| Compound | Symmetry | Case | Functional | Calculated band gap [eV] |
|---|---|---|---|---|
| W3S2Se4 | P3m1 | on the lattice of Pt3S2Se4 | r²SCAN+rVV10 | 0.00 |
| Pb3CdS2Se2 | R3m | +2.4% shear strain between [11-20] and [1-100] | DFT-PBEsol | 0.37 |
| Heusler MnNi<sub>2</sub>Sb | Fm-3m | - | r²SCAN+SOC | 0.00 |
| SnPb<sub>5</sub>O<sub>8</sub> | P-1 | - | RS-DDH | 3.80 |
| HgP2 | Pna21 | +1.5% uniaxial strain along [001], other dimensions held | DFT (r2SCAN) | 1.41 |
| InPS3Se | P1 | +3% uniaxial strain along [001] | GW (G0W0@HSE06) | 3.73 |
| Sn<sub>2</sub>GeSi<sub>5</sub> | P3m1 | - | DFT (LDA) | 0.00 |
| ScIn<sub>2</sub>GaN<sub>4</sub> | C2/m | - | DD-RSH-CAM | 1.96 |